Computed values

rev-vdW-DF2 run on Al(Me-amd)(C2H5)2 adsorbed on Al/Cu-terminated θ-CuAl2(101), Me-amd: N,N'-dimethylacetamidinate finished: zero-point energy change on adsorption (ΔZPE) = 0.04 eV, net atoms-in-molecules (AIM) charge of the adsorbate = -0.24 e, work-function difference between the surface with and without the adsorbate, one adsorbate per 1.88 nm² = -0.51 eV, largest harmonic frequency of the adsorbed species = 3073 cm-1